F₆Rb₂Th (space group P6̄2m) was studied in r2SCAN meta-GGA, where its highest polar longitudinal optical phonon frequency equals 428 cm^-1.
Ba2PrSbO6 (space group R-3) was studied in r2SCAN meta-GGA, where its highest polar longitudinal optical phonon frequency equals 693 cm^-1.